First-principles data

Compound & Case & Functional & Remark & Segregation energy from its most stable site in bulk Ru (negative if bound) [eV] \\
\hline
S_i at the asymmetric 70° GB (10 $\bar{6}$ $\bar{4}$ 1)/(8 $\bar{6}$ $\bar{2}$ $\bar{9}$), hcp Ru & site no. 40 of 76 in order of increasing energy from a machine-learning potential, 0.99 solutes per nm² & PBEsol & not checked against measurements & -0.92 \\